PET-OMat-S (machine-learned potential) gives ordered In<sub>0.2</sub>Ga<sub>0.4</sub>Al<sub>0.4</sub>As [R3m] a lowest zone-center optical phonon frequency (negative if imaginary) of 37.09 cm-1, a lattice thermal conductivity (κ<sub>xx</sub> + κ<sub>yy</sub> + κ<sub>zz</sub>)/3 at 300 K of 16.36 W/(m K), a basal-plane (⊥ c) lattice thermal conductivity at T = 300 K of 19.81 W/(m K) and an isotopically pure lattice thermal conductivity κ<sub>pure</sub> at 300 K, averaged over x, y and z of 16.48 W/(m K).
PET-OMAD-S (machine-learned potential) predicts that ordered InP<sub>0.4</sub>As<sub>0.4</sub>Sb<sub>0.2</sub> [Cm] (+0.8% axial strain in the [100] direction) has a lowest zone-center optical phonon frequency (negative if imaginary) of 40.06 cm-1.
PBEsol gives CaGe [Cmcm] (on the lattice of CaSn) a lowest zone-center optical phonon frequency (negative if imaginary) of 77.83 cm-1.
r2SCAN gives FeAuF6 [R-3] (-0.8% biaxial strain in the (10-10) plane) a lowest zone-center optical phonon frequency (negative if imaginary) of 118.1 cm-1.